Calculated properties

[PBE] VNbCN [P3m1, No. 156]: electronic DOS in a window of about ±0.2 eV centered on the Fermi energy = 0.673 states/eV per atom, mean Fermi speed = 2.720 10⁵ m/s
[PET-OMat-S (machine-learned potential)] HfSnO₄ [Cmmm, No. 65], neutral Sn vacancy (V_Sn), 24-atom supercell, referenced to the pure elements: energy of formation = 11.4 eV
[LDA] Bi₂Te₃ [R3̄m, No. 166], free-standing 2D crystal, layer count 2: E_vac − E_CBM = 4.5 eV; vs measured: Bi2Te3 (R-3m): electron affinity = 5.2 eV
[PBEsol] ordered Hf₀.₅Zr₀.₅O₂ [I4̄m2, No. 119], (100) surface, 6.0 Å thick film: average nearest-neighbor distance = 1.983 Å, height difference between the highest and lowest nuclei in the film = 4.829 Å, shortest nearest-neighbor distance = 1.903 Å